DFT-r2SCAN predicts that hexagonal In₃Ho₅ in P6₃/mcm has a volume of 28.4 Å^3/atom.
DFT-r2SCAN predicts that tetragonal Cu₂La₂AsO₂Se in P4mm has a volume of 18.3 Å^3/atom.
r2SCAN+rVV10 predicts that monoclinic NbCsBr₆ in C2/c has a volume of 32.4 Å^3/atom.
r2SCAN+U+rVV10 gives monoclinic GaMnBrCl₄ in C2/m a volume of 28.3 Å^3/atom.
DFT-r2SCAN gives tetragonal CuNi₄ in I4/m a volume of 10.7 Å^3/atom.
DFT-r2SCAN predicts that tetragonal Au₅CuMn in P4/mmm has a volume of 17.1 Å^3/atom.
DFT-r2SCAN predicts that rhombohedral NiV₃Zr₂ in R3̄m has a volume of 15.9 Å^3/atom.
DFT-r2SCAN predicts that HfZrB4 in Pmmm has a volume of 10.1 Å^3/atom.